First-principles data

According to PBEsol, Ge2Se3Sn (010) (space group Cm, #8) (6.0-Å-thick slab) has an average nearest-neighbor distance of 2.528 Å, a z_max − z_min of the slab's atomic positions of 4.223 Å and a minimum nearest-neighbour distance of 2.345 Å.

At the PBEsol level, AlMn2Zn (110) (space group P4/mmm, #123) (7.7-Å-thick slab) shows an average nearest-neighbor distance of 2.554 Å, a z_max − z_min of the slab's atomic positions of 5.891 Å and a minimum nearest-neighbour distance of 2.527 Å.

At the PBEsol level, ordered Al0.5In0.5N (110) (space group P4/mmm, #123) (8.8-Å-thick slab) shows an average nearest-neighbor distance of 2.095 Å, a z_max − z_min of the slab's atomic positions of 6.864 Å and a minimum nearest-neighbour distance of 1.980 Å.

At the PBEsol level, N2OTi2 (010) (space group Cmc21, #36) (6.0-Å-thick slab) shows an average nearest-neighbor distance of 1.797 Å, a z_max − z_min of the slab's atomic positions of 5.796 Å and a minimum nearest-neighbour distance of 1.753 Å.

According to PBE, the (10-10) surface of Ti2NbCN2 (space group P-3m1) (5.3 Å film) has an average nearest-neighbor distance of 1.988 Å, a z_max − z_min of the slab's atomic positions of 4.290 Å and a minimum nearest-neighbour distance of 1.934 Å.

According to PBE+D3(BJ), a sheet of ordered In0.5Ga0.5Se (space group R3m, #160) (3L) has an average nearest-neighbor distance of 2.571 Å, a thickness between the outermost atoms of 21.38 Å and a mean spacing of neighbouring layers of 8.131 Å.

At the PBE level, AlHf (11-20) (space group P-6m2, #187) (9.2-Å-thick slab) shows an average nearest-neighbor distance of 2.852 Å, a z_max − z_min of the slab's atomic positions of 7.546 Å and a minimum nearest-neighbour distance of 2.794 Å.

At the r2SCAN level, a (001)-oriented surface of wilkmanite (trinickel tetraselenide) (space group C2/m, #12) (5.3-Å-thick slab) shows an average nearest-neighbor distance of 2.224 Å, a z_max − z_min of the slab's atomic positions of 4.458 Å and a minimum nearest-neighbour distance of 2.191 Å.

According to PBE, the (010) surface of GaAl3 (space group C2/m) (5.8 Å film) has an average nearest-neighbor distance of 2.822 Å, a z_max − z_min of the slab's atomic positions of 4.640 Å and a minimum nearest-neighbour distance of 2.802 Å.

According to PBEsol, LiO4Ti2 (010) (space group Imm2, #44) (10.0-Å-thick slab) has an average nearest-neighbor distance of 1.904 Å, a z_max − z_min of the slab's atomic positions of 8.649 Å and a minimum nearest-neighbour distance of 1.780 Å.

At the r2SCAN+D3(BJ) level, a sheet of rhombohedral Bi2Se3 (space group R-3m) (2 layers) shows an average nearest-neighbor distance of 2.895 Å, a thickness between the outermost atoms of 16.80 Å and a mean spacing of neighbouring layers of 9.811 Å.

According to PBEsol, GaInO3 (0001) (space group R-3, #148) (4.7-Å-thick slab) has an average nearest-neighbor distance of 1.993 Å, a z_max − z_min of the slab's atomic positions of 3.035 Å and a minimum nearest-neighbour distance of 1.991 Å.

At the PBEsol level, scandium aluminate (11-20) (space group R3c, #161) (5.1-Å-thick slab) shows an average nearest-neighbor distance of 1.877 Å, a z_max − z_min of the slab's atomic positions of 4.150 Å and a minimum nearest-neighbour distance of 1.784 Å.

According to PBE, the (11-20) surface of Ti3HfCN3 (space group R3m) (4.6 Å film) has an average nearest-neighbor distance of 2.069 Å, a z_max − z_min of the slab's atomic positions of 3.279 Å and a minimum nearest-neighbour distance of 1.991 Å.

According to LDA, delta′-niobium nitride (10-10) (space group P63/mmc, #194) (5.1-Å-thick slab) has an average nearest-neighbor distance of 2.104 Å, a z_max − z_min of the slab's atomic positions of 3.774 Å and a minimum nearest-neighbour distance of 2.090 Å.

At the r2SCAN level, orthorhombic calcium chloride (010) (space group Pnnm, #58) (19.2-Å-thick slab) shows an average nearest-neighbor distance of 2.719 Å, a z_max − z_min of the slab's atomic positions of 18.76 Å and a minimum nearest-neighbour distance of 2.657 Å.

At the PBEsol level, the (11-20) surface of HfZr (space group P-6m2) (9.5 Å film) shows an average nearest-neighbor distance of 3.002 Å, a z_max − z_min of the slab's atomic positions of 7.686 Å and a minimum nearest-neighbour distance of 2.966 Å.

At the PBE level, a (100) film of Al4Ba (t ≈ 9 Å, outermost Al atoms replaced with Zn) shows an average nearest-neighbor distance of 2.819 Å, a thickness between the outermost atoms of 6.870 Å and a minimum distance d_min from a substitution site to any atom in the rest of the slab of 2.623 Å.

At the PBEsol level, copper (001) (space group Fm-3m, #225) (7.1-Å-thick slab) shows an average nearest-neighbor distance of 2.501 Å, a z_max − z_min of the slab's atomic positions of 5.303 Å and a minimum nearest-neighbour distance of 2.501 Å.

According to PBEsol, the (11-20) surface of SrCu2Ga (space group R-3m) (8.5 Å film) has an average nearest-neighbor distance of 2.577 Å, a z_max − z_min of the slab's atomic positions of 6.606 Å and a minimum nearest-neighbour distance of 2.413 Å.

According to PBE, a sheet of Si5C3 has an average nearest-neighbor distance of 1.862 Å, a thickness between the outermost atoms of 0.000 Å, a lattice parameter a of 6.596 Å, a mean separation ⟨d⟩ between carbon and its 3 closest neighbors of 1.840 Å and a mean separation ⟨d⟩ between silicon and its 3 closest neighbors of 1.951 Å.

According to PBEsol, a (0001) film of antimony (t ≈ 15 Å, outermost Sb atoms replaced with Ge) has an average nearest-neighbor distance of 2.842 Å, a thickness between the outermost atoms of 12.42 Å and a minimum distance d_min from a substitution site to any atom in the rest of the slab of 2.753 Å.

According to PBEsol, Cu2IN (100) (space group C2, #5) (9.3-Å-thick slab) has an average nearest-neighbor distance of 1.983 Å, a z_max − z_min of the slab's atomic positions of 8.920 Å and a minimum nearest-neighbour distance of 1.786 Å.

According to PBEsol, Al2AuCu (001) (space group P21/m, #11) (12.6-Å-thick slab) has an average nearest-neighbor distance of 2.487 Å, a z_max − z_min of the slab's atomic positions of 11.73 Å and a minimum nearest-neighbour distance of 2.404 Å.

At the PBEsol level, AsGa3P2 (010) (space group Cm, #8) (11.7-Å-thick slab) shows an average nearest-neighbor distance of 2.355 Å, a z_max − z_min of the slab's atomic positions of 10.41 Å and a minimum nearest-neighbour distance of 2.319 Å.

According to PBEsol, the (110) surface of CoAg (space group P4/nmm) (3.9 Å film) has an average nearest-neighbor distance of 2.455 Å and a z_max − z_min of the slab's atomic positions of 2.012 Å.

According to PBE+D3(BJ), a sheet of ZrSSe (space group P3m1) (3 layers) has an average nearest-neighbor distance of 2.601 Å, a thickness between the outermost atoms of 14.85 Å and a mean spacing of neighbouring layers of 5.899 Å.

According to PBE, 2H delafossite copper gallium oxide (11-20) (7.6-Å-thick slab) has an average nearest-neighbor distance of 1.880 Å, a z_max − z_min of the slab's atomic positions of 6.151 Å and a minimum nearest-neighbour distance of 1.850 Å.

At the PBEsol level, CuLaSb2 (100) (space group P4/nmm, #129) (4.3-Å-thick slab) shows an average nearest-neighbor distance of 2.753 Å, a z_max − z_min of the slab's atomic positions of 3.514 Å and a minimum nearest-neighbour distance of 2.551 Å.

At the PBEsol level, a (111)-oriented surface of damiaoite (In2Pt) (11.0-Å-thick slab) shows an average nearest-neighbor distance of 2.736 Å, a z_max − z_min of the slab's atomic positions of 8.942 Å and a minimum nearest-neighbour distance of 2.726 Å.

At the PBE level, MgO3Zn2 (010) (space group Imm2, #44) (4.9-Å-thick slab) shows an average nearest-neighbor distance of 1.904 Å, a z_max − z_min of the slab's atomic positions of 3.191 Å and a minimum nearest-neighbour distance of 1.876 Å.

At the PBE+D3(BJ) level, a sheet of Bi2MnTe4 (space group R-3m, #166) (2L) shows an average nearest-neighbor distance of 2.971 Å, a thickness between the outermost atoms of 24.32 Å and a mean spacing of neighbouring layers of 13.49 Å.